{"compound": "3R-CuAlO2", "system": "-1% biaxial strain in the (11-20) plane", "method": "DFT-PBEsol", "energy relative to the unstrained cell [meV/atom]": 3.297, "mean in-plane stress, positive in tension [GPa]": -5.084}